Calculations on Cu4Ag2PdIn3Sn2 (Pm) with DFT-r2SCAN yield a V/N of 19.4 Å3/atom.

Calculations on YSc4AlN6 (Pmmm) with GW (G0W0 from HSE06) yield a calculated largest energy gap near the Fermi level of 1.281 eV and a calculated gap between the highest occupied and lowest unoccupied levels of 1.281 eV.

In experiments on PbSe (Fm-3m), the band gap is 0.27 eV (halite). Calculations on B1 PbSe with DFT-HSE06 yield a calculated largest energy gap near the Fermi level of 0.801 eV and a calculated gap between the highest occupied and lowest unoccupied levels of 0.801 eV.

Calculations on the Ta5W(100) surface (Cmmm) (13.8 Å thick) with DFT-r2SCAN yield an average distance from each atom to its closest neighbor of 2.780 Å, a film thickness (nucleus to nucleus) of 11.51 Å and a smallest interatomic separation of 2.719 Å.

With r2SCAN+D3(BJ), we obtain for an As dopant on a Te site (As_Te) (site 5 of 5) in Zr4SnSe5Te5 (P3m1) (substituted fraction x = 1/15) an electronic density of states near the Fermi level (within about 0.4 eV) of 0.226 states/eV per atom.

Calculations on the (010) surface of Pt5NiGeSi2 (Amm2) (5.8 Å film) with HISS yield a work function of 5.28 eV.

Calculations on the (110) surface of Hf3Mn2Pd (P4/mmm) (9.0 Å film) with BEEF-vdW (remark: doubtful: it includes the strain energy of another functional's geometry) yield an E_surf of 2.38 J m⁻².

With DFT-r2SCAN, we obtain for the Y5TiN6(010) surface (C2/m) (10.1 Å thick) a work function of 2.88 eV.

Calculations on a neutral Ag vacancy (V_Ag) (10-fold site) in SrAg8Ga4 (C2/m) (26-atom simulation cell) with HSE12s yield an electronic density of states near the Fermi level (within about 0.4 eV) of 0.278 states/eV per atom.

Calculations on a (11-20)-oriented film of Zr3O (thickness of about 11 Å, with substitution of the outermost Zr by Hf) with DFT-r2SCAN yield a work function of 3.47 eV.

Calculations on the LaSc2Ga4(100) surface (Immm) (10.2 Å thick) with DFT-PBEsol yield a work function of 3.79 eV.

Calculations on RhGaSe3 (P21/m) with rVV10 yield a bulk elastic modulus of 29 GPa.

Calculations on CaO4 (P2/m) with SevenNet-0 (machine-learned potential) (remark: doubtful: it relaxed to a cell whose proportions differ from the given one's by over 8%) yield a V/N of 15.1 Å3/atom.

With DFT-PBEsol, we obtain for the NiAuZn3(010) surface (P2_1/m) (3.7 Å thick) an electronic density of states near the Fermi level (within about 0.2 eV) of 0.442 states/eV per atom.

Calculations on a Pb dopant on a Zr site (Pb_Zr) in ZrTe (P-6m2) (substituted fraction x = 1/18) with rev-vdW-DF2 yield an electronic density of states near the Fermi level (within about 0.4 eV) of 0.382 states/eV per atom.

With mTASK, we obtain for Ca3ZnN (Pm-3m) an electronic density of states near the Fermi level (within about 0.4 eV) of 0.400 states/eV per atom.